* Sr2PdH6 (space group Fm-3m): DFT-r2SCAN density ρ 4.33 g cm⁻³, atomisation energy per atom 2.88 eV per atom, DOS(EF) 0.215 per eV per atom
* LiCuAl (space group P-62m): DFT-r2SCAN density ρ 4.06 g cm⁻³, signed distance to the hull of all other phases (positive above) 73 meV per atom, atomisation energy per atom 3.19 eV per atom, DOS(EF) 0.26 per eV per atom
* BaIn2 (space group Imma): DFT-PBEsol density ρ 6.52 g cm⁻³, DOS(EF) 0.21 per eV per atom
* NaAuSe (space group Pmma): DFT-r2SCAN density ρ 6.36 g cm⁻³, signed distance to the hull of all other phases (positive above) 28 meV per atom, atomisation energy per atom 3.05 eV per atom
* ScZrPS (space group R3m): DFT-r2SCAN density ρ 4.51 g cm⁻³, atomisation energy per atom 5.79 eV per atom, DOS(EF) 0.455 per eV per atom
* Ca2Ge2Bi (space group P4/mbm): DFT-PBEsol density ρ 5.77 g cm⁻³, DOS(EF) 0.25 per eV per atom
* Ca3Ag7Ga2 (space group R-3m): DFT-r2SCAN density ρ 6.73 g cm⁻³, signed distance to the hull of all other phases (positive above) 66 meV per atom, atomisation energy per atom 2.92 eV per atom, DOS(EF) 0.44 per eV per atom
* Sm2O2(CN2) (space group P-3m1): DFT-r2SCAN density ρ 5.89 g cm⁻³, signed distance to the hull of all other phases (positive above) -74 meV per atom
* RbClF4 (space group I4/mcm): r²SCAN+rVV10 density ρ 3.02 g cm⁻³, signed distance to the hull of all other phases (positive above) 13 meV per atom, atomisation energy per atom 2.54 eV per atom
* LiAg2IBr2 (space group I-4m2): r²SCAN+rVV10 density ρ 4.81 g cm⁻³, signed distance to the hull of all other phases (positive above) 43 meV per atom, atomisation energy per atom 2.83 eV per atom
* Zn(NO3)2 (space group R-3): r²SCAN+rVV10 density ρ 3.28 g cm⁻³, signed distance to the hull of all other phases (positive above) 13 meV per atom, atomisation energy per atom 3.78 eV per atom
* InGa8Sn (space group P2/m): DFT-r2SCAN density ρ 6.32 g cm⁻³, atomisation energy per atom 2.71 eV per atom, DOS(EF) 0.357 per eV per atom
* AgIn5Te8 (space group P-42m): r²SCAN+rVV10 density ρ 5.78 g cm⁻³, signed distance to the hull of all other phases (positive above) -9 meV per atom, atomisation energy per atom 3.00 eV per atom
* Dy4MgO4Cl6 (space group R-3m): r²SCAN+rVV10 density ρ 5.32 g cm⁻³, signed distance to the hull of all other phases (positive above) 13 meV per atom
* SrCaPb (space group Pnma): DFT-r2SCAN density ρ 5.19 g cm⁻³, signed distance to the hull of all other phases (positive above) -33 meV per atom, atomisation energy per atom 2.99 eV per atom
* CaTi3N4 (space group C2/m): DFT-r2SCAN density ρ 4.76 g cm⁻³, atomisation energy per atom 6.14 eV per atom, DOS(EF) 0.321 per eV per atom
* Ta2NbMoAs4 (space group Pmm2): rev-vdW-DF2 density ρ 10.33 g cm⁻³, signed distance to the hull of all other phases (positive above) 23 meV per atom, DOS(EF) 0.38 per eV per atom
* Ba2PbO3 (space group Cm): r²SCAN+rVV10 density ρ 7.30 g cm⁻³, atomisation energy per atom 5.00 eV per atom
* Cs2SiTe4 (space group C2/m): r²SCAN+rVV10 density ρ 4.44 g cm⁻³, signed distance to the hull of all other phases (positive above) -8 meV per atom, atomisation energy per atom 3.09 eV per atom
* Cs2KAsF6 (space group Fm-3m): r²SCAN+rVV10 density ρ 4.27 g cm⁻³, atomisation energy per atom 3.83 eV per atom
* Ti4Ru5Sb2 (space group P-3m1): DFT-r2SCAN density ρ 8.85 g cm⁻³, atomisation energy per atom 5.62 eV per atom
* K2ReH9 (space group P-62m): DFT-r2SCAN density ρ 3.15 g cm⁻³, signed distance to the hull of all other phases (positive above) -109 meV per atom, atomisation energy per atom 2.85 eV per atom [experimental value: density 3.07 g/cm³]
* ZrSi2 (space group Cmcm): DFT-PBEsol density ρ 5.00 g cm⁻³, DOS(EF) 0.21 per eV per atom [experimental value: density 4880 kg/m³ (orthorhombic)]
* ordered Na0.75Li2.25As (space group Pm-3m): DFT-r2SCAN density ρ 2.83 g cm⁻³, signed distance to the hull of all other phases (positive above) 28 meV per atom, atomisation energy per atom 2.53 eV per atom
* RbNaSO4 (space group Cm): r²SCAN+rVV10 density ρ 3.14 g cm⁻³, atomisation energy per atom 4.33 eV per atom
* LiClF2 (space group R-3m): r²SCAN+rVV10 density ρ 2.54 g cm⁻³, signed distance to the hull of all other phases (positive above) 107 meV per atom, atomisation energy per atom 2.95 eV per atom
* Zn3Te2I2 (space group Pmn21): r²SCAN+D4 density ρ 5.21 g cm⁻³, signed distance to the hull of all other phases (positive above) 60 meV per atom
* Cu4Te4I (space group Immm): r²SCAN+rVV10 density ρ 6.78 g cm⁻³, signed distance to the hull of all other phases (positive above) 35 meV per atom, atomisation energy per atom 3.18 eV per atom, DOS(EF) 0.36 per eV per atom
* rocksalt TaC (space group Fm-3m): r²SCAN+rVV10 density ρ 14.50 g cm⁻³, signed distance to the hull of all other phases (positive above) -39 meV per atom, atomisation energy per atom 8.75 eV per atom, DOS(EF) 0.30 per eV per atom [experimental value: density 14.3 g/cm³ (298 K), cohesive energy 8.485 eV per atom (NaCl-type)]
* LaTiNbO6 (space group R3): DFT-r2SCAN density ρ 5.25 g cm⁻³, signed distance to the hull of all other phases (positive above) 114 meV per atom, atomisation energy per atom 6.85 eV per atom
* SrPdN (space group P4/mmm): DFT-r2SCAN density ρ 6.09 g cm⁻³, DOS(EF) 0.435 per eV per atom
* TaHS (space group P-3m1): DFT-r2SCAN density ρ 8.45 g cm⁻³, atomisation energy per atom 5.16 eV per atom, DOS(EF) 0.124 per eV per atom